Formula, Space group, Case, measured, Theory, Result
LuInO3, Ibca, -, LuInO3 (P63cm): density 8.3 g/cm³, r2SCANh, "theoretical smallest direct band-gap energy Eg,dir 3.48 eV; theoretical SOC-corrected band gap 3.40 eV; ρ 8.333 g cm⁻³; E_compound − E_competing phases 28 meV per atom"
K2LiGaF6, Fm-3m, (100) surface, -, r2SCAN meta-GGA, surface formation energy 0.53 J/m²
cubic Laves phase ThRu2, -, -, -, r2SCAN meta-GGA, elastic shear modulus 12 GPa; Young's modulus 35 GPa
V2MoRe, Fm-3m, -, -, r2SCAN meta-GGA, elastic shear modulus 118 GPa; Young's modulus 310 GPa
Al2VO5, C2/c, -, -, r2SCANh, net magnetic moment μ 0.00 μ_B/atom
BeZnSn2As4, I-4, -, -, r2SCAN meta-GGA, r2SCAN electronic dielectric constant 12.40
ordered ZnGe0.5Si0.5N2, P21, -, -, DD-RSH-CAM with spin-orbit coupling, theoretical excess of the smallest direct bandgap over the fundamental bandgap at the DD-RSH-CAM level 0.00 eV
half-Heusler ZrPdGe, F-43m, -, -, HSE06 hybrid DFT, net magnetic moment μ 0.00 μ_B/atom
NiAs-type FeSb, -, -, -, r2SCAN meta-GGA, "energy gain of noncollinear order over the lowest collinear state 0.0 meV per magnetic atom; energy gain of noncollinear order at fixed geometry 0.0 meV per magnetic atom; noncoplanar stabilization energy relative to the most stable coplanar or collinear spin configuration 0.0 meV per magnetic atom; energy lowering from the trial's own spin structure to the most stable one found, whether collinear or non-collinear 0.0 meV per magnetic atom; net magnetisation per magnetic atom with non-collinear spins allowed 0.00 Bohr magnetons; net magnetization μ₀M with unconstrained spin directions 0.00 T"
YFe2Al(0001) surface, R-3m, -, -, r2SCAN meta-GGA, surface formation energy 1.69 J/m²
La3RuIn, P63/mmc, -, -, r2SCAN meta-GGA, elastic shear modulus 26 GPa; Young's modulus 64 GPa
TlTaS3, Pnma, -, -, r2SCAN+rVV10, net magnetic moment μ 0.00 μ_B/atom
NaAlTiO4, Pmc21, -, -, r2SCAN meta-GGA, E_form -3.04 eV atom⁻¹
Mg2Ru2O7, I4122, -, -, r2SCAN meta-GGA, ρ 4.93 g cm⁻³; E_compound − E_competing phases 116 meV per atom; atomization energy per atom 4.94 eV atom⁻¹
BaSrInSbO6, F-43m, -, -, r2SCAN meta-GGA, cell volume per atom 13.9 Å^3/atom
MgGa2SnN4, I-42m, -, -, AFQMC on cohesion (against r2SCAN), cohesive energy correction ΔE_coh from AFQMC 0.08 eV atom⁻¹